4H-SiC, Cu(C), 4H polytype, quasi-cubic (k) C site, neutral, 3 unpaired electrons, 1e20 defects/cm³, averaged over directions by r2SCAN + T-matrix and Boltzmann transport (remark: this method missed its lab check; leaves out scattering by the defect's spin or reorientation) -> LTC at 300 K with the defect modelled solely by its mass difference ΔM 217 W/(m·K), LTC at 300 K with the defect modelled solely by changes in interatomic force constants 235 W/(m·K)
α-Al₂O₃, Sb(Al), charge -2, Sb relaxed off the site, no free-carrier scattering, 1e20 defects/cm³, averaged over directions by PBEsol (partly with r2SCAN force constants) + T-matrix and Boltzmann transport (remark: the same calculation in r2SCAN missed its lab check on dopants that give free carriers; the defect's scattering is probably a little low; may not be converged in the phonon mesh; the change in the bonds probably reaches beyond the atoms calculated) -> LTC at 300 K with the defect modelled solely by changes in interatomic force constants 26.0 W/(m·K)
wurtzite ZnO, Sb(Zn), charge +1, no free-carrier scattering, 1e20 defects/cm³, averaged over directions by r2SCAN + T-matrix and Boltzmann transport (remark: this method missed its lab check on dopants that give free carriers; the defect's scattering is probably a little low) -> LTC at 300 K with the defect modelled solely by changes in interatomic force constants 22.9 W/(m·K)
diamond cubic Si, In(Si), charge -1, no free-carrier scattering by r2SCAN + T-matrix and Boltzmann transport (remark: this method missed its lab check on dopants that give free carriers) -> lattice thermal conductivity at 300 K for a defect concentration of 1 × 10¹⁷ cm⁻³ 164 W/(m·K), phonon thermal conductivity at 300 K and a defect density of 1 × 10¹⁸ cm⁻³ 157 W/(m·K), k_L (300 K, defect conc. 1e19 cm⁻³) 131 W/(m·K), lattice thermal conductivity at 300 K for a defect concentration of 1 × 10²⁰ cm⁻³ 72.7 W/(m·K), phononic thermal conductivity at 300 K with 1 × 10²¹ defects per cubic centimetre 24.8 W/(m·K)
zinc-blende BN, copper at the boron position, q = -2, no scattering by free electrons or holes by PBEsol (partly with r2SCAN force constants) + T-matrix and Boltzmann transport (remark: the same calculation in r2SCAN missed its lab check on dopants that give free carriers; the defect's scattering is probably a little low; from a small supercell, whose images affect the defect strongly) -> lattice thermal conductivity at 300 K for a defect concentration of 1 × 10¹⁷ cm⁻³ 864 W/(m·K), phonon thermal conductivity at 300 K and a defect density of 1 × 10¹⁸ cm⁻³ 833 W/(m·K), k_L (300 K, defect conc. 1e19 cm⁻³) 690 W/(m·K), lattice thermal conductivity at 300 K for a defect concentration of 1 × 10²⁰ cm⁻³ 342 W/(m·K), phononic thermal conductivity at 300 K with 1 × 10²¹ defects per cubic centimetre 103 W/(m·K)
rutile GeO2 [P42/mnm], Cl on O's site, charge +1, no free-carrier scattering, 1e20 defects/cm³ by r2SCAN + T-matrix and Boltzmann transport (remark: this method missed its lab check on dopants that give free carriers; the defect's scattering is probably a little low; rough, as an atom is too loosely held to be harmonic) -> κ_L (⊥ c, 300 K) 35.3 W/(m·K), lattice contribution to the thermal conductivity in the c direction at 300 K 57.8 W/(m·K)
wurtzite AlN [P6₃mc], H(N), charge +2, no free-carrier scattering, 1e20 defects/cm³ by HSE06 (partly with r2SCAN force constants) + T-matrix and Boltzmann transport (remark: the same calculation in r2SCAN missed its lab check on dopants that give free carriers; the defect's scattering is probably a little low) -> κ_L (⊥ c, 300 K) 167 W/(m·K), lattice contribution to the thermal conductivity in the c direction at 300 K 153 W/(m·K)
wurtzite GaN [P63mc], Cr on Ga's site, charge +1, 2 unpaired electrons, no free-carrier scattering, averaged over directions by r2SCAN + T-matrix and Boltzmann transport (remark: this method missed its lab check on dopants that give free carriers; the defect's scattering is probably a little low; leaves out scattering by the defect's spin or reorientation; the change in the bonds probably reaches beyond the atoms calculated) -> lattice thermal conductivity at 300 K for a defect concentration of 1 × 10¹⁷ cm⁻³ 240 W/(m·K), phonon thermal conductivity at 300 K and a defect density of 1 × 10¹⁸ cm⁻³ 240 W/(m·K), k_L (300 K, defect conc. 1e19 cm⁻³) 232 W/(m·K), lattice thermal conductivity at 300 K for a defect concentration of 1 × 10²⁰ cm⁻³ 189 W/(m·K), phononic thermal conductivity at 300 K with 1 × 10²¹ defects per cubic centimetre 106 W/(m·K)